First-principles data

Ir$_{3}$Pt$_{3}$GeSi$_{2}$ (space group No. 189)
functional: HSE06
ΔH$_{f}$: -0.4 eV atom⁻¹